Task: estimate the r2SCAN, initial state alone result for beryllium diphosphide (C2/c) (element: P).
Answer: mean initial-state P 2p3/2 core-level binding energy 128.13 eV and site-to-site spread (max − min) of P 2p3/2 binding energies in the initial-state approximation 0.25 eV